Calculated properties

Within HSE06 hybrid DFT, a silicon vacancy close to the interface between a SiO₂ overlayer and 4H-SiC(11-20) (4H-SiC side of interface 1, depth 3.8 Å, site with 4 C neighbors) (remark: one site in one model; the defect moves or rebonds away from this site) is found to have a net magnetic moment (spin only) in charge state +2 of 0.00 μB and a d(C–C), shortest across the vacancy in the +2 charge state of 1.51 Å.